Simulation summary

ZrSiSe [P4/nmm] by LDA -> compression modulus 130 GPa [observed: bulk modulus = 80 GPa (tetragonal P4/nmm, 298 K, Birch-Murnaghan fit, B0' = 16, high-pressure synchrotron XRD)]
VFe₂Al [I4/mmm], in the MnFe₂Al lattice by PET-OMat-S (machine-learned potential) -> compression modulus 224 GPa